{"compound": "CSnTi2", "space_group": "R-3m", "method": "optB86b-vdW", "density of states within about 0.2 eV of the Fermi energy [states/eV per atom]": 0.609, "mean Fermi speed [10⁵ m/s]": 3.796}